| Formula | Space group | Method | Result |
|---|---|---|---|
| Ba2 Ca2 O1 Sb2 | I4/mmm, no. 139 | r²SCAN+rVV10 | Ba-projected mean phonon frequency 85 cm-1; Ca-projected mean phonon frequency 179 cm-1; Sb-projected mean phonon frequency 99 cm-1; O-projected mean phonon frequency 265 cm-1 |
| Sc2 Se2 Te1 | Immm, no. 71 | r²SCAN+rVV10 | Sc-projected mean phonon frequency 193 cm-1; Te-projected mean phonon frequency 94 cm-1; Se-projected mean phonon frequency 143 cm-1 |